Calculated properties

PBE0-D3(BJ)/SMD//B3LYP-D4 run on reaction SiF3-Si(OH)3 + F⁻ (Si-Si cleavage, aqueous, Si cluster model), 3 extra explicit H2O, [etchant] = 1 M, associative pathway (remark: this method missed its lab check; the change with temperature is unreliable) finished: common logarithm of the transition-state theory (TST) rate per bond per second in 1 molar etchant at 80 °C = -3.2